Computed values

crystal  space group  system  theory  remark  result
NbRhSi  Pnma  -  GAM  -  D(E) averaged from about 0.4 eV below to about 0.4 eV above E$_F$ 0.434 states/eV per atom
Sc2Co3Ge  P63/mmc  -  AM05  -  D(E) averaged from about 0.4 eV below to about 0.4 eV above E$_F$ 1.083 states/eV per atom
Rh$_3$Pt  Pm$\bar{3}$m  gold incorporated on the rhodium sublattice, 1-in-24 replacement  HSE06  -  D(E) averaged from about 0.4 eV below to about 0.4 eV above E$_F$ 1.028 states/eV per atom
YB$_4$  P4/mbm  bromine incorporated on the boron sublattice (site 2 of 3), dopant: Br, 3.12%  WC  -  D(E) averaged from about 0.4 eV below to about 0.4 eV above E$_F$ 0.165 states/eV per atom
U$_2$W  I4/mmm  (100)-oriented surface, film thickness 8.5 Å  PBEsol+D3(BJ)  -  calculated E$_{gap}$ 0.00 eV
SrS2O6  -  Cl substituting for S in a sheet, 25% Cl  r²SCAN  doubtful  electron affinity (EA) 5.21 eV
VSn$_2$PtS$_7$Te  Cm  -  LAK  doubtful: it includes the strain energy of another functional's geometry  formation enthalpy -0.50 eV/atom
CaSc$_2$In$_3$  P4/mmm  lanthanum incorporated on the calcium sublattice, 1-in-4 replacement  r²SCAN  -  D(E) averaged from about 0.4 eV below to about 0.4 eV above E$_F$ 0.623 states/eV per atom
RbSb$_2$Se$_4$  P$\bar{1}$  -  HISS+SOC  -  calculated minimum direct band gap 2.469 eV
Sc$_3$MnNi$_2$  P4/mmm  (110)-oriented surface, film thickness 6.6 Å  HSE06  -  work function 3.65 eV
SrEu$_3$Mg$_4$Bi$_8$  Amm2  -  HSEsol  doubtful: it includes the strain energy of another functional's geometry  enthalpy of mixing ΔH$_{mix}$ from the I4/mmm end members EuMgBi$_2$ and SrMgBi$_2$ -1.037 meV atom⁻¹
Sr2IrPt3Al4  C222  Fe substituting for Pt (4-fold site), 1 in 9  r²SCAN  -  a-axis length 6.100 Å; b lattice parameter 6.142 Å; lattice parameter c 10.37 Å; average nearest-neighbor distance at the 4-coordinate dopant site 2.489 Å; volume change per atom 0.197 %
α-Ta  -  substitutional copper impurity, 1-in-32 replacement  HSE06  doubtful  D(E) averaged from about 0.4 eV below to about 0.4 eV above E$_F$ 0.981 states/eV per atom
In$_{10}$N$_2$As$_5$PSb$_2$  Pm  -  PET-OMAD-S (machine-learned potential)  -  mean atomic volume 26.3 Å3/atom
Pt$_2$Ni$_3$B$_2$  C2/m  -  r²SCAN  -  mean atomic volume 10.5 Å3/atom
Al$_3$B$_2$As$_5$  I$\bar{4}$m2  neutral aluminum-site vacancy (site 1 of 2), cell size N$_{atoms}$ = 50  r²SCAN+D3(BJ)  -  total spin moment per cell 0.942 μB; maximum local spin moment 0.177 μB